A sheet of Mg2Ga2S2Se3 was studied in MVS, where its E_vac − E_CBM equals 3.3 eV.
The (110) surface plane of In3Se2S2 [C2/m] (slab thickness = 14.8 Å) was studied in r2SCAN+rVV10, where its E_vac − E_CBM equals 5.1 eV.
A freestanding sheet of Zr3S3Se2Te [Cm] (1 ML) was studied in HSEsol, where its E_vac − E_CBM equals 5.0 eV.
Within DFT-PBEsol, the (11-20) surface plane of ordered In0.25Al0.75P0.25As0.75 [R3m] (slab thickness = 8.1 Å) is found to have an E_vac − E_CBM of 4.2 eV.
A freestanding sheet of AlAsSiS [P3m1] (1 ML) was studied in HSE06+D3 (remark: doubtful), where its E_vac − E_CBM equals 3.8 eV.
Within hybrid DFT (HSE06), the (100) surface plane of BaSiTe3 [P-1] (slab thickness = 16.9 Å) is found to have an E_vac − E_CBM of 3.3 eV.
Within r2SCAN+D3(BJ), a freestanding sheet of PdP2S6 [C2] (3L) is found to have an E_vac − E_CBM of 5.6 eV.
The (100) surface of LaSeCl [Pnma] (7.5 Å film) was studied in HISS, where its E_vac − E_CBM equals 3.7 eV.
Within HSE06+D3, a freestanding sheet of rhodium bromide [C2/m] (2L) is found to have an E_vac − E_CBM of 4.3 eV.
The (010) surface of In2Ga3N3As2 [Cm] (5.4 Å film) was studied in hybrid DFT (HSE06), where its E_vac − E_CBM equals 4.1 eV.
Within r2SCAN+rVV10, a sheet of TiSn4S9Se [Cm] (2 layers) is found to have an E_vac − E_CBM of 5.9 eV.
Within DFT (r2SCAN), a freestanding sheet of ordered WS1.5Te0.5 (remark: doubtful) is found to have an E_vac − E_CBM of 4.4 eV.
Within DFT (r2SCAN), a slab cut parallel to the (001) plane of GaNiO3 (approximately 9 Å in thickness, {0001}-oriented in the parent hexagonal frame, scandium in place of the outermost gallium) is found to have an E_vac − E_CBM of 5.7 eV.
The (110) surface plane of RhNaRb2F6 [Fm-3m] (slab thickness = 6.0 Å) was studied in hybrid DFT (HSE06), where its E_vac − E_CBM equals 2.1 eV.
Within DFT-PBEsol, the (010) surface plane of ordered Hf0.5Zr0.5O2 [Pc] (slab thickness = 15.1 Å) is found to have an E_vac − E_CBM of 3.6 eV.
Within GAM, the (100) surface of Ca4BiTe2Br [I4/mmm] (6.3 Å film) is found to have an E_vac − E_CBM of 2.7 eV.